compound & case & functional & remark & minimum O-Ga distance between adsorbate O and surface Ga [Å] & closest H···F hydrogen-bonding contact, adsorbate O-H as donor [Å] \\
\hline
acetylacetone (enol) adsorbed on fluorinated β-Ga2O3(010), with 2.9 terminal F and 8.7 bridging F per nm² & undissociated, 0.73 molecules/nm² & r2SCAN+rVV10 & the surface is metastable, as it has a lower form & 1.93 & 1.96 \\